Computed values

Compound & Space group & Case & Functional & Remark & Result \\
\hline
Ca2LaAgF8 & I4/mmm & Sr on La's site & r²SCAN, against HSE06's band edges & - & defect's acceptor level, above the valence-band top 2.22 eV; defect's deepest level, from the nearer band edge 2.22 eV; peak of the defect's emission 1.65 eV; defect's classical barrier to capture 0.40 eV \\
FeSi-type ruthenium monosilicide & - & aluminum replacing silicon & a hydrogen-like model (on r²SCAN's band mass) & a hydrogen-like estimate & defect's acceptor level, above the valence-band top 0.01 eV; defect's deepest level, from the nearer band edge 0.01 eV \\
ordered MgTe$_{0.5}$Se$_{0.5}$ & R3m & silver replacing magnesium & r²SCAN+rVV10, against HSE06's band edges & - & defect's acceptor level, above the valence-band top 1.13 eV; defect's deepest level, from the nearer band edge 1.13 eV; peak of the defect's emission 1.24 eV; defect's classical barrier to capture 1.48 eV \\
ordered Ge$_{0.75}$Si$_{0.25}$ & P-4m2 & indium replacing germanium & a hydrogen-like model (on r²SCAN's band mass) & a hydrogen-like estimate & defect's acceptor level, above the valence-band top 0.01 eV; defect's deepest level, from the nearer band edge 0.01 eV \\
SrSI & C2/m & sulfur-on-iodine antisite & r²SCAN+rVV10, against HSE06's band edges & - & defect's acceptor level, above the valence-band top 1.51 eV; defect's deepest level, from the nearer band edge 1.51 eV \\
ordered Cd$_{0.875}$Zn$_{0.125}$Te & F-43m & antimony replacing tellurium & r²SCAN+rVV10, against HSE06's band edges & - & defect's acceptor level, above the valence-band top 0.26 eV; defect's deepest level, from the nearer band edge 0.26 eV \\
MoCu$_{2}$O$_{4}$ & Fddd & fluorine interstitial & r²SCAN, against HSE06's band edges & - & defect's acceptor level, above the valence-band top 0.53 eV; defect's deepest level, from the nearer band edge 0.53 eV \\
ordered In$_{0.5}$Al$_{0.5}$P & P-4m2 & beryllium replacing aluminum & r²SCAN, against HSE06's band edges & - & defect's acceptor level, above the valence-band top 0.10 eV; defect's deepest level, from the nearer band edge 0.10 eV \\
ordered Ga$_{0.5}$Al$_{0.5}$Sb & R3m & cadmium replacing gallium & a hydrogen-like model (on r²SCAN's band mass) & a hydrogen-like estimate & defect's acceptor level, above the valence-band top 0.03 eV; defect's deepest level, from the nearer band edge 0.03 eV \\
orthorhombic TiY$_{2}$O$_{5}$ & Pnma & argon interstitial & r²SCAN, against HSE06's band edges & - & defect's acceptor level, above the valence-band top 4.46 eV \\
molybdenum disulphide (MoS$_{2}$) & P6$_{3}$/mmc & arsenic replacing sulfur & a hydrogen-like model (on r²SCAN+rVV10's band mass) & a hydrogen-like estimate & defect's acceptor level, above the valence-band top 0.09 eV; defect's deepest level, from the nearer band edge 0.09 eV \\
β-MgMoO4 & C2/m & interstitial Si & r²SCAN, against HSE06's band edges & - & defect's acceptor level, above the valence-band top 4.58 eV; defect's deepest level, from the nearer band edge 2.24 eV \\
8H-silicon carbide & - & indium replacing silicon & r²SCAN, against HSE06's band edges & - & defect's acceptor level, above the valence-band top 1.00 eV; defect's deepest level, from the nearer band edge 1.00 eV \\
sapphire (aluminum oxide) & - & beryllium replacing aluminum & r²SCAN, against HSE06's band edges & - & defect's acceptor level, above the valence-band top 2.13 eV; defect's deepest level, from the nearer band edge 2.13 eV; peak of the defect's emission 4.55 eV; defect's classical barrier to capture 3.66 eV \\
Sc3RhO6 & R-3 & Ca on Sc's site & r²SCAN, against HSE06's band edges & - & defect's acceptor level, above the valence-band top 0.85 eV; defect's deepest level, from the nearer band edge 0.85 eV \\
ordered GeSe$_{0.75}$S$_{0.25}$ & Pmn2$_{1}$ & antimony replacing sulfur & a hydrogen-like model (on r²SCAN's band mass) & a hydrogen-like estimate & defect's acceptor level, above the valence-band top 0.00 eV; defect's deepest level, from the nearer band edge 0.00 eV \\
Ag$_{2}$GeTe$_{2}$S & Cmc2$_{1}$ & nitrogen interstitial & a hydrogen-like model (on r²SCAN+rVV10's band mass) & a hydrogen-like estimate & defect's acceptor level, above the valence-band top 0.05 eV; defect's deepest level, from the nearer band edge 0.05 eV \\
Cu6Zn3Sn3Se4S8 & Cm & Pd on Cu's site & r²SCAN, against HSE06's band edges & - & defect's acceptor level, above the valence-band top 0.81 eV; defect's deepest level, from the nearer band edge 0.12 eV \\
silicon (Si) & - & substitutional aluminum & r²SCAN, against HSE06's band edges & - & defect's acceptor level, above the valence-band top 0.14 eV; defect's deepest level, from the nearer band edge 0.14 eV \\
ordered In$_{0.875}$Al$_{0.125}$Sb & F-43m & phosphorus interstitial & a hydrogen-like model (on r²SCAN+rVV10's band mass) & a hydrogen-like estimate & defect's acceptor level, above the valence-band top 0.03 eV; defect's deepest level, from the nearer band edge 0.03 eV \\
M'-type lutetium tantalate & - & zirconium replacing tantalum & r²SCAN, against HSE06's band edges & - & defect's acceptor level, above the valence-band top 1.15 eV; defect's deepest level, from the nearer band edge 1.15 eV \\
SnAl$_{4}$O$_{7}$ & Pmn2$_{1}$ & lithium replacing tin & r²SCAN, against HSE06's band edges & - & defect's acceptor level, above the valence-band top 0.83 eV; defect's deepest level, from the nearer band edge 0.83 eV \\
Al$_{2}$InAs$_{3}$ & Cc & nickel replacing indium & r²SCAN+rVV10, against HSE06's band edges & - & defect's acceptor level, above the valence-band top 0.59 eV; defect's deepest level, from the nearer band edge 0.59 eV \\
ZnCu$_{2}$SiTe$_{2}$Se$_{2}$ & C2 & silver replacing zinc & a hydrogen-like model (on r²SCAN's band mass) & a hydrogen-like estimate & defect's acceptor level, above the valence-band top 0.05 eV; defect's deepest level, from the nearer band edge 0.05 eV \\
Zn$_{2}$Cd$_{2}$TeSe$_{3}$ & C2 & gold replacing cadmium & r²SCAN+rVV10, against HSE06's band edges & - & defect's acceptor level, above the valence-band top 0.84 eV; defect's deepest level, from the nearer band edge 0.84 eV; peak of the defect's emission 0.76 eV; defect's classical barrier to capture 0.82 eV \\
Be$_{2}$Ge$_{2}$As$_{3}$P & C2 & gallium replacing arsenic & r²SCAN, against HSE06's band edges & - & defect's acceptor level, above the valence-band top 0.77 eV; defect's deepest level, from the nearer band edge 0.56 eV \\
HgAg$_{2}$GeSe$_{2}$S$_{2}$ & C2 & sodium replacing mercury & a hydrogen-like model (on r²SCAN+rVV10's band mass) & a hydrogen-like estimate & defect's acceptor level, above the valence-band top 0.04 eV; defect's deepest level, from the nearer band edge 0.04 eV \\
CdBeSi$_{2}$As$_{4}$ & I-4 & silver replacing cadmium & r²SCAN, against HSE06's band edges & - & defect's acceptor level, above the valence-band top 0.11 eV; defect's deepest level, from the nearer band edge 0.11 eV \\
Bi$_{2}$Sr$_{2}$Se$_{5}$ & P-3m1 & oxygen interstitial & r²SCAN+rVV10, against HSE06's band edges & - & defect's acceptor level, above the valence-band top 0.61 eV; defect's deepest level, from the nearer band edge 0.61 eV \\
Ca$_{3}$SbBO$_{3}$ & P6$_{3}$/mmc & interstitial oxygen & r²SCAN, against HSE06's band edges & - & defect's acceptor level, above the valence-band top 1.47 eV; defect's deepest level, from the nearer band edge 1.42 eV \\
CdZn4Se4S & Imm2 & Na on Zn's site & r²SCAN, against HSE06's band edges & - & defect's acceptor level, above the valence-band top 0.38 eV; defect's deepest level, from the nearer band edge 0.38 eV \\
Y2MoO6 & C2/c & interstitial P & r²SCAN, against HSE06's band edges & - & defect's acceptor level, above the valence-band top 3.24 eV \\